DFT results

At the r²SCAN+U level, Ni2ScGeO6 (#1) shows a Ni 3d orbital occupancy per atom of 8.1, a centre of gravity of the occupied Ni 3d states with respect to the top of the valence band of -3.10 eV, a Sc 3d orbital occupancy per atom of 1.2, a centre of gravity of the occupied Sc 3d states with respect to the top of the valence band of -3.50 eV, a Ge 4s orbital occupancy per atom of 0.6 and a centre of gravity of the occupied Ge 4s states with respect to the top of the valence band of -7.86 eV.

According to r²SCAN+rVV10, Y2ZnTe (#166) has a Te 5p orbital occupancy per atom of 4.5 and a band center ε_5p − EF of occupied Te states of -3.82 eV.

At the r²SCAN+U+rVV10 level, Rb2AgMoBr6 (R-3m) shows a Rb 4p orbital occupancy per atom of 6.0, a centre of gravity of the occupied Rb 4p states with respect to the top of the valence band of -10.02 eV, an Ag 4d orbital occupancy per atom of 9.9, a centre of gravity of the occupied Ag 4d states with respect to the top of the valence band of -2.27 eV, a Mo 4d orbital occupancy per atom of 4.6 and a centre of gravity of the occupied Mo 4d states with respect to the top of the valence band of -2.72 eV.

At the r²SCAN+U level, W4MoO12 (P1) shows a W 5d orbital occupancy per atom of 3.2, a centre of gravity of the occupied W 5d states with respect to the top of the valence band of -5.30 eV, a Mo 4d orbital occupancy per atom of 3.8, a centre of gravity of the occupied Mo 4d states with respect to the top of the valence band of -4.45 eV, an O 2p orbital occupancy per atom of 4.9 and a centre of gravity of the occupied O 2p states with respect to the top of the valence band of -4.82 eV.